First-principles data

Task: estimate the r2SCAN meta-GGA result for L12 Ni$_{3}$Ge.
Answer: volume 11.0 Å³/atom

Q: What does r²SCAN+rVV10 give for CsAsS2O8 [P1]?
A: The volume is 16.5 Å³/atom.

Task: estimate the r2SCAN meta-GGA result for Na$_{2}$H(OH) [No. 160].
Answer: static dielectric constant 6.2

Q: What does DD-r²SCANH with spin-orbit coupling give for yavapaiite-type BaGe(PO$_{4}$)$_{2}$?
A: The excess of the least direct gap over the band gap by DD-r2SCANH is 0.13 eV.

Task: estimate the r²SCAN+rVV10 result for Mg$_{2}$AsI [No. 156].
Answer: density 3.94 g/cm³, energy above competing phases 46 meV/atom and cohesive energy 2.94 eV/atom

Q: What does r2SCAN meta-GGA give for Na$_{2}$CaB$_{2}$O$_{5}$ [No. 5] (remark: without LO-TO splitting)?
A: The highest zone-center phonon is 1373 cm-1.

Q: What does DFT (PBEsol) give for intermetallic BaPtBi [No. 194] (wavelength: 633, thickness: 10)?
A: The least plasma energy over polarisations is 1.52 eV, the width of the clear window above the lowest plasmon is 0.00 eV, the reflectance at 633 nm is 50 %, the plasmonic quality −ε1/ε2 at 633 nm is 0.08, the lightness L* is 73 and the redness a* is -2.

Q: What does r2SCAN meta-GGA give for NaAsTe$_{2}$ [No. 166]?
A: The volume is 28.7 Å³/atom.